| Compound | Space group | Functional | Shear modulus [GPa] | Elastic modulus [GPa] |
|---|---|---|---|---|
| Li3MgHf12N16 | Immm | DFT (r2SCAN) | 180 | 433 |